First-principles data

single W adatom on the Mo(110) surface whose outermost layer is one-quarter Pt
functional: RPBE
remark: not checked against measurements; the added element's arrangement is assumed
adatom migration barrier for hopping in the most favorable direction: 1.179 eV
exchange-mechanism migration barrier of the adatom at the surface: 0.945 eV

Pd/W(100) (single adatom)
functional: DFT-PBEsol
remark: the same calculation in r2SCAN+rVV10 missed its lab check on barriers
adatom migration barrier for hopping in the most favorable direction: 0.790 eV
hopping diffusion barrier E<sub>hop</sub> along the next-easiest direction after the easiest: 0.896 eV